Relaxed structures from a DFT study of Si on C's site near the interface of nitrided SiO2 on the polar faces of 4H-SiC

They can include metastable forms and reference structures, such as a clean host or a free molecule. Learned potentials proposed many of the starting structures, and made any amorphous part.

A periodic cell (C165H6N26O124Si245, charge +2), relaxed in HSE06:
566
Lattice="10.6704 11.089 0 -11.524 11.089 0 -0.4669 -0.38 26.8402" pbc="T T T"
C -3.525 11.71 0.548
C 7.546 11.965 0.567
C 3.431 7.298 0.742
C 0.269 7.937 0.701
C -9.509 13.132 0.714
C 1.628 13.126 0.727
N -2.179 16.546 0.73
C 2.83 18.37 0.692
C -0.325 18.997 0.658
C -0.948 2.993 0.808
C -4.766 6.533 0.769
C -1.344 13.879 0.79
C 1.265 5.075 0.881
N -2.701 8.762 0.911
N 8.311 9.162 0.884
N -5.702 9.539 0.887
N 5.379 9.778 0.904
N -0.528 10.916 0.921
N 10.545 11.022 0.904
N -6.535 12.401 0.932
C 0.795 16.108 0.857
N -1.827 5.842 1.025
N -8.68 10.227 0.954
N 2.464 10.262 0.977
N 4.573 12.549 0.963
N -4.413 14.539 0.981
N 6.668 14.77 1.002
N -7.332 15.299 0.958
N 3.761 15.401 1
Si -6.091 7.84 1.304
Si -1.022 9.251 1.327
Si -3.99 9.954 1.273
Si 7.047 10.284 1.302
Si -1.771 12.127 1.325
Si 9.306 12.294 1.325
Si 1.528 19.622 1.331
Si -1.517 20.464 1.294
Si 0.783 3.353 1.439
Si -3.046 7.072 1.427
Si 5.14 8.08 1.393
Si 2.052 8.561 1.376
Si -6.983 10.702 1.381
Si 4.106 10.869 1.417
Si -9.961 11.415 1.379
Si 1.156 11.399 1.394
Si -4.848 12.835 1.365
Si 6.242 13.094 1.385
Si -7.801 13.591 1.364
Si 3.326 13.718 1.401
Si 0.36 14.37 1.434
Si -2.691 15.012 1.427
Si 2.508 16.604 1.444
Si -0.605 17.265 1.415
Si -3.973 18.74 1.367
Si -2.313 4.173 1.455
Si 2.983 5.536 1.457
Si -0.134 6.255 1.485
Si -5.732 15.5 1.481
Si 5.406 15.906 1.471
C -6.126 7.769 3.212
C -0.977 9.23 3.231
C -3.981 10.01 3.195
C 7.093 10.105 3.222
C -1.853 12.2 3.221
C 9.251 12.255 3.221
C -4.828 12.909 3.244
C -5.66 15.974 3.22
C -3.596 18.213 3.171
C 1.528 19.579 3.22
C -1.421 20.355 3.191
C 0.751 3.346 3.3
C -2.268 4.107 3.317
C 2.895 5.57 3.304
C -0.113 6.294 3.332
C -3.125 7.055 3.296
C 4.96 7.855 3.267
C 1.991 8.513 3.258
C -6.977 10.715 3.26
C 4.114 10.787 3.295
C -9.957 11.474 3.258
C 1.138 11.472 3.273
C 6.268 12.99 3.269
C -7.821 13.671 3.25
C 3.266 13.707 3.288
C 0.307 14.414 3.294
C -2.7 15.16 3.263
C 5.411 15.938 3.329
C 2.426 16.661 3.303
C -0.609 17.359 3.258
Si -3.95 16.461 3.84
Si -1.871 18.65 3.838
Si 0.295 1.62 3.897
Si 2.451 3.836 3.923
Si -0.551 4.572 3.938
Si -3.552 5.338 3.944
Si 4.57 6.122 3.897
Si 1.59 6.801 3.926
Si -1.414 7.535 3.926
Si -4.414 8.286 3.877
Si 6.667 8.365 3.901
Si -7.415 8.991 3.874
Si 3.679 9.061 3.917
Si 0.709 9.743 3.898
Si -2.272 10.468 3.864
Si 8.82 10.525 3.855
Si -5.267 11.194 3.897
Si 5.817 11.287 3.924
Si -8.251 11.945 3.905
Si 2.834 11.992 3.93
Si -0.142 12.687 3.9
Si -3.128 13.417 3.893
Si 7.97 13.469 3.91
Si -6.113 14.138 3.889
Si 4.981 14.207 3.928
Si 2.007 14.93 3.932
Si -0.989 15.637 3.91
Si 4.131 17.16 3.927
Si 1.123 17.873 3.891
Si 0.274 20.834 3.873
C -3.972 16.436 5.733
C -1.858 18.636 5.739
C 0.294 1.62 5.78
C 2.446 3.844 5.795
C -0.553 4.578 5.81
C -3.552 5.332 5.817
C 4.583 6.081 5.774
C 1.586 6.801 5.806
C -1.418 7.54 5.804
C -4.418 8.283 5.778
C 6.69 8.311 5.782
C -7.407 9.003 5.774
C 3.694 9.033 5.805
C 0.714 9.744 5.787
C -2.276 10.478 5.761
C 8.826 10.5 5.753
C -5.263 11.224 5.785
C 5.831 11.254 5.81
C -8.241 11.968 5.787
C 2.843 11.983 5.812
C -0.143 12.701 5.783
C -3.125 13.443 5.771
C 7.976 13.455 5.796
C -6.095 14.202 5.761
C 4.989 14.199 5.808
C 2.001 14.934 5.805
C -0.991 15.662 5.78
C 4.132 17.16 5.804
C 1.13 17.884 5.778
C 0.285 20.833 5.763
Si 0.73 3.345 6.414
Si -2.272 4.096 6.418
Si 2.875 5.574 6.414
Si -0.133 6.312 6.421
Si -3.128 7.054 6.431
Si -6.119 7.787 6.426
Si 4.985 7.807 6.423
Si 1.996 8.526 6.442
Si -0.99 9.261 6.424
Si -3.98 9.996 6.416
Si 7.12 10.028 6.419
Si -6.971 10.727 6.417
Si 4.124 10.755 6.441
Si -9.955 11.466 6.398
Si 1.139 11.468 6.413
Si -1.846 12.198 6.396
Si 9.255 12.215 6.4
Si -4.825 12.949 6.408
Si 6.269 12.972 6.437
Si -7.806 13.697 6.406
Si 3.285 13.706 6.429
Si 0.293 14.43 6.41
Si -2.706 15.184 6.381
Si -5.67 15.935 6.397
Si 5.411 15.925 6.437
Si 2.427 16.662 6.417
Si -0.58 17.402 6.39
Si -3.553 18.155 6.398
Si 1.559 19.604 6.417
Si -1.423 20.355 6.395
C -1.414 1.114 8.272
C 0.733 3.346 8.288
C -2.276 4.099 8.285
C -5.259 4.833 8.318
C 2.878 5.572 8.286
C -0.137 6.317 8.291
C -3.124 7.052 8.318
C -6.116 7.784 8.311
C 4.986 7.789 8.306
C -9.105 8.515 8.31
C 1.996 8.52 8.33
C -0.987 9.267 8.31
C -3.981 9.999 8.302
C 7.119 10.009 8.303
C -6.968 10.73 8.306
C 4.129 10.743 8.325
C -9.948 11.459 8.272
C 1.145 11.462 8.285
C -1.847 12.199 8.268
C -4.829 12.959 8.29
C 6.271 12.967 8.317
C -7.792 13.7 8.277
C 3.295 13.706 8.299
C 0.295 14.435 8.284
C -2.711 15.188 8.252
C -5.678 15.921 8.283
C 2.437 16.662 8.29
C -0.576 17.407 8.265
C -3.55 18.141 8.288
C -1.416 20.354 8.288
Si -1.01 2.847 8.867
Si -3.973 3.606 8.945
Si 1.162 5.105 8.889
Si -1.834 5.813 8.94
Si 6.267 6.556 8.932
Si -2.692 8.778 8.945
Si 8.404 8.78 8.93
Si -5.686 9.499 8.948
Si 5.412 9.508 8.949
Si -8.678 10.239 8.95
Si -11.649 10.989 8.928
Si -0.554 10.991 8.939
Si -3.548 11.723 8.929
Si 7.553 11.732 8.939
Si -6.535 12.459 8.932
Si -9.494 13.173 8.88
Si 1.597 13.176 8.89
Si -1.444 13.935 8.855
Si -4.401 14.69 8.921
Si -7.381 15.425 8.937
Si 0.723 16.195 8.882
Si -2.267 16.901 8.918
Si -0.147 19.116 8.941
Si -4.833 6.555 8.952
Si -7.821 7.286 8.956
Si 3.282 7.289 8.958
Si 0.284 8.029 8.96
Si 2.42 10.246 8.964
Si 4.562 12.47 8.95
Si 3.707 15.429 8.954
C -1.015 2.841 10.712
C 1.165 5.115 10.746
C -9.48 13.161 10.737
C 1.612 13.163 10.745
C -1.449 13.932 10.701
C 0.73 16.206 10.74
C -3.963 3.607 10.834
C -1.827 5.807 10.837
C -4.827 6.552 10.843
C -2.687 8.786 10.833
C 8.408 8.785 10.82
C -5.69 9.488 10.842
C 5.408 9.491 10.843
C -11.639 10.996 10.831
C -0.543 10.999 10.838
C -3.544 11.729 10.821
C 7.557 11.731 10.83
C -6.537 12.46 10.822
C 4.56 12.465 10.838
C -4.392 14.693 10.813
C -7.378 15.424 10.843
C -2.26 16.895 10.818
C -5.253 17.64 10.825
C -0.156 19.111 10.847
C -7.825 7.277 10.858
C 3.276 7.276 10.859
C 0.274 8.024 10.862
C -8.681 10.233 10.856
C 2.416 10.237 10.867
C 3.714 15.427 10.857
Si 0.73 3.341 11.138
Si 0.296 14.432 11.135
Si -1.392 1.15 11.434
Si -2.234 4.069 11.441
Si -3.11 7.054 11.44
Si -3.984 10.006 11.45
Si 7.114 10.007 11.448
Si -1.823 12.241 11.43
Si -4.83 12.969 11.431
Si 6.268 12.971 11.443
Si -2.666 15.159 11.429
Si -3.538 18.143 11.426
Si -5.237 4.83 11.485
Si 2.844 5.547 11.489
Si -0.122 6.282 11.492
Si -6.118 7.757 11.495
Si 4.983 7.757 11.488
Si -9.121 8.501 11.48
Si 1.98 8.501 11.488
Si -0.984 9.287 11.478
Si -6.963 10.731 11.454
Si 4.134 10.734 11.461
Si -9.939 11.489 11.496
Si 1.155 11.492 11.504
Si -7.822 13.696 11.453
Si 3.27 13.699 11.463
Si -5.662 15.917 11.469
Si 2.41 16.637 11.489
Si -0.557 17.372 11.481
Si -1.413 20.374 11.469
C 0.733 3.333 12.86
C 0.3 14.424 12.857
C -1.372 1.175 13.331
C -3.099 7.065 13.302
C -3.99 10.015 13.331
C 7.106 10.015 13.331
C -6.964 10.717 13.341
C 4.132 10.717 13.346
C -1.802 12.266 13.325
C -4.844 12.98 13.298
C 6.254 12.979 13.309
C -2.627 15.144 13.347
C -3.529 18.153 13.29
C -2.195 4.051 13.356
C -5.193 4.836 13.398
C 2.826 5.505 13.426
C -0.126 6.256 13.443
C -6.134 7.725 13.415
C 4.967 7.725 13.406
C -9.137 8.49 13.363
C 1.967 8.489 13.369
C -0.985 9.317 13.385
C -7.838 13.708 13.359
C 3.255 13.708 13.368
C -5.62 15.926 13.381
C 2.393 16.596 13.424
C -0.563 17.347 13.433
C -1.418 20.405 13.377
C -9.936 11.51 13.482
C 1.159 11.512 13.487
Si 0.356 1.845 13.884
Si -2.693 2.359 13.928
Si 2.209 3.74 13.876
Si -0.373 4.385 13.892
Si -3.43 5.336 13.925
Si -7.42 8.989 13.921
Si 3.683 8.987 13.922
Si -2.296 10.559 13.936
Si 8.799 10.558 13.937
Si -5.271 11.256 13.933
Si 5.824 11.255 13.937
Si -0.074 12.935 13.882
Si -3.122 13.451 13.918
Si 1.776 14.83 13.876
Si -0.806 15.476 13.886
Si -3.863 16.427 13.914
Si -1.418 7.588 13.958
Si -4.401 8.271 13.966
Si 6.696 8.27 13.959
Si -8.192 11.984 13.993
Si 2.903 11.984 13.999
Si -6.104 14.223 13.98
Si 4.991 14.22 13.99
Si -1.853 18.677 13.954
Si -6.549 5.963 14.06
Si 4.555 5.965 14.054
Si 1.57 6.738 14.084
Si -10.387 9.748 14.061
Si 0.719 9.748 14.067
Si 1.134 17.827 14.07
C 0.735 3.301 15.173
C 0.3 14.393 15.17
H -4.385 8.272 15.446
H 6.711 8.265 15.439
O -3.118 5.457 15.534
O 3.495 8.945 15.544
O -7.623 8.953 15.542
O -3.575 16.554 15.529
O -2.711 2.18 15.567
O -2.544 10.74 15.569
O 8.548 10.731 15.572
O -7.881 12.069 15.613
O 3.209 12.061 15.621
O -3.138 13.279 15.557
O 4.575 5.68 15.697
N -1.575 7.778 15.673
N -5.221 11.504 15.674
N 5.868 11.497 15.679
N -6.143 14.199 15.743
N 4.945 14.189 15.75
O 4.124 16.757 15.701
N -2.029 18.871 15.671
N 0.749 9.43 15.812
N 1.201 17.892 15.847
N 0.298 20.519 15.808
N 1.651 6.803 15.863
Si -3.6 11.841 16.18
Si 7.489 11.831 16.184
H 0.72 3.271 16.261
Si -8.976 8.445 16.275
Si 2.146 8.446 16.29
Si -6.463 12.559 16.273
Si 4.626 12.551 16.284
H 0.283 14.363 16.258
Si -2.083 6.318 16.429
Si -2.532 17.406 16.424
O -0.71 5.447 16.7
Si -0.598 8.775 16.697
Si -6.493 15.586 16.734
Si 4.595 15.576 16.737
O -1.158 16.53 16.672
Si -1.05 19.867 16.699
Si 0.635 6.261 17.179
Si 0.183 17.347 17.154
O -4.948 5.151 17.709
O 0.056 7.687 17.724
O -5.389 16.258 17.737
O -0.404 18.763 17.716
O -2.845 6.753 17.756
O -8.525 8.432 17.805
O 2.617 8.456 17.817
O -1.291 9.696 17.832
O -3.596 11.931 17.763
O 7.476 11.909 17.767
O -7.58 15.014 17.839
O -3.267 17.812 17.779
O -1.73 20.783 17.849
O -6.609 12.595 17.888
O 4.474 12.589 17.9
O 3.514 15.01 17.852
Si -4.185 6.313 18.526
O 1.193 5.661 18.605
O 0.73 16.735 18.582
Si -4.61 17.404 18.559
O -5.112 7.629 18.707
Si -7.505 13.663 18.739
O 6.028 7.648 18.784
Si 3.589 13.662 18.76
O 0.301 0.657 18.854
O -0.102 11.724 18.869
O -8.984 13.068 18.971
O 2.109 13.073 19.014
Si -1.046 10.453 19.232
Si -1.492 21.566 19.237
Si -8.621 8.845 19.343
O -5.034 10.291 19.312
Si -3.873 11.424 19.258
Si 7.211 11.452 19.277
Si 2.512 8.851 19.361
O 6.064 10.305 19.395
O -9.015 10.409 19.392
O 2.133 10.419 19.424
Si -9.777 11.824 19.581
Si 1.334 11.813 19.614
Si -5.548 8.799 19.733
Si 5.575 8.808 19.814
O -2.49 10.819 19.786
O 8.594 10.846 19.802
O -3.604 5.773 19.93
Si 0.735 6.372 20.029
O -7.14 8.749 19.962
O 3.983 8.734 20.016
O -4.041 16.865 19.98
Si 0.283 17.448 20
O 1.464 7.839 20.082
O -4.096 12.761 20.14
O 6.997 12.806 20.127
O 1.013 18.91 20.079
O -0.894 6.17 20.154
O -6.857 13.849 20.202
O 4.236 13.855 20.221
O -1.352 17.259 20.157
O -0.347 9.786 20.577
O -0.797 20.921 20.597
Si -2.245 5.476 20.755
Si -2.67 16.527 20.757
O -2.134 3.848 20.869
O -2.571 14.907 20.873
O -4.893 8.418 21.153
O 6.237 8.429 21.248
O 1.023 11.915 21.218
O -10.062 11.957 21.185
Si -3.16 2.679 21.331
Si -3.58 13.716 21.342
O 1.292 5.695 21.404
O 0.806 16.718 21.364
Si -6.374 13.631 21.716
Si 4.738 13.666 21.735
Si -10.854 10.692 21.848
Si 0.249 10.623 21.855
O -4.95 14.389 21.916
O 6.147 14.448 21.902
O -2.485 6.073 22.23
O 7.794 10.28 22.245
O -3.469 10.357 22.165
O -6.082 12.096 22.159
O 5.083 12.127 22.159
O -2.878 17.089 22.288
O -2.457 1.781 22.487
Si -4.477 9.153 22.506
O -2.84 12.854 22.5
Si 6.715 9.157 22.588
O -7.532 14.138 22.712
O 3.581 14.156 22.745
O -0.492 0.101 22.837
O 1.304 9.849 22.827
O -9.809 9.896 22.803
O -0.964 11.06 22.807
Si 1.404 5.771 23.003
Si -2.521 11.344 23.001
Si 8.612 11.412 23.049
Si 0.893 16.838 22.958
O -5.749 9.768 23.286
O -3.748 8.101 23.442
O 5.488 9.819 23.389
Si -3.834 17.561 23.442
O 1.836 4.305 23.507
Si -3.319 6.562 23.499
O 2.579 6.776 23.512
O 7.412 8.03 23.528
Si -6.226 11.277 23.545
O 1.43 15.445 23.541
O 1.878 18.001 23.456
Si 4.933 11.329 23.555
O -5.159 16.676 23.567
O -4.639 5.65 23.721
O -0.548 17.18 23.679
O 0.049 6.196 23.766
O 3.365 11.262 23.826
O -7.78 11.269 23.91
Si 3.156 3.542 23.982
Si 2.783 14.709 24.021
Si 2.143 10.279 24.149
Si -9.05 10.326 24.171
O -2.887 11.045 24.572
O 8.203 11.17 24.617
O -6.518 7.26 24.655
O 4.191 4.506 24.787
Si -5.782 5.823 24.834
O -2.371 6.539 24.79
Si -8.102 7.492 24.788
O -5.366 11.927 24.783
O 5.725 12.041 24.794
O 3.795 15.725 24.769
Si -6.171 16.669 24.823
O 4.769 7.088 24.949
Si 3.17 7.437 24.851
O -8.523 9.022 24.942
O 2.795 8.987 24.861
O -8.904 13.537 25.033
O 2.231 13.585 25.047
O -3.008 17.299 24.975
Si -0.878 6.086 25.09
O -10.026 11.166 25.143
Si -1.291 16.974 25.069
O -0.067 2.136 25.224
O 1.226 11.12 25.178
O -0.437 13.069 25.206
O -2.807 2.463 25.346
O -1.408 15.391 25.335
O -3.221 13.394 25.368
O -1.007 4.502 25.462
Si -3.908 11.886 25.51
Si 7.181 12.063 25.525
Si 1.396 1.599 25.677
Si 1.068 12.65 25.688
Si -1.333 2.961 25.828
Si -1.718 13.846 25.809
O -0.231 7.167 26.146
O -5.182 16.287 26.093
O 2.094 17.777 26.127
O -0.835 18.166 26.083
O -4.995 5.876 26.236
O 2.607 6.737 26.205
H 0.827 4.698 26.633
H 0.412 15.705 26.611
Si -3.776 16.983 26.573
